Computed values

Co2Fe (#164) by DFT (PBEsol) → magnetic moment 1.9 μB per atom
ordered Mg0.5Zn0.5O (#12) by DFT-LDA → theoretical band gap 2.4 eV; vs measured: Mg0.5Zn0.5O (alloy): band gap 4.5 eV (film)
InGa2Al2As5 (I-4m2), +3% biaxial strain in the (001) plane by revPBE → energy relative to the unstrained cell 12.94 meV/atom, mean in-plane stress, positive in tension 2.547 GPa
CRh2W2 (#166), -2.25% biaxial strain in the (0001) plane by AM05 → density of states within about 0.2 eV of the Fermi level 0.677 states/eV per atom
Bi2GeSb2Te7 (#156) by rev-vdW-DF2 → lattice constant a 4.346 Å, lattice constant c 23.82 Å, density 6.934 g/cm³, mean distance to the nearest neighbour 3.055 Å
carbon (#227), -0.5% biaxial strain in the (001) plane by GW (G₀W₀@PBE) → theoretical band gap 5.5 eV; vs measured: unstrained C (diamond, Fd-3m): band gap 5.6 eV
EuGaAl3 (I-4m2), +2% biaxial strain in the (001) plane by DFT (PBEsol) → strain normal to the (001) plane -1.528 %
ScGaO3 (C2/m) by DFT (PBEsol) → electron effective mass 0.56 electron masses
ordered Sr0.5Ca0.5RuO3 (#121) by WC → density of states within about 0.2 eV of the Fermi level 0.494 states/eV per atom, spin polarisation near the Fermi level -31.52 %, largest spin moment on one atom 0.968 μB
AlB3Ga2N6 (#156) by r²SCAN+D3(BJ) → lattice constant a 2.631 Å, lattice constant c 19.74 Å, density 3.969 g/cm³, mean distance to the nearest neighbour 1.757 Å
O8Ti3V (#12) by r2SCAN meta-GGA → magnetic moment 0.1 μB per atom
ordered Zr0.5Ti0.5O2 (#65), -2.4% biaxial strain in the (100) plane, other dimensions held by DFT (PBE) → lowest optical phonon at the zone centre (negative if imaginary) -50.37 cm⁻¹, mean electronic relative permittivity 6.374, long-wavelength refractive index (mean over directions) 2.525; vs measured: Zr0.5Ti0.5O2 (Pbcn): refractive index 2.2 (film, at 500 nm)
3R-tungsten disulfide by DFT-LDA (remark: doubtful: it includes the strain energy of another functional's geometry) → formation energy -1.0 eV per atom; vs measured: WS2 (hexagonal, P63/mmc): formation enthalpy -259.4 kJ/mol, or -0.8962 eV/atom (298 K)
TiNbRu4Al2 (Pmm2) by PET-OMat-S (machine-learned potential) → formation energy -0.4 eV per atom
ordered Si0.5Ge0.5 (#25), -1.5% biaxial strain in the (001) plane by DFT-LDA → volume 21 Å³ per atom
Pb3SeTe2 (#187) by PET-OMat-S (machine-learned potential) → volume 34 Å³ per atom